First-principles data

formula, space group, case, theory, dual-sign Seebeck coefficient at 900 K [μV/K]
tetragonal OTeZr, "P4/nmm, #129", "temperature: 900, bands: hse06, doping: 21", "Boltzmann transport in two models of scattering (r2SCAN's bands fitted to HSE06's, with spin-orbit coupling)", -223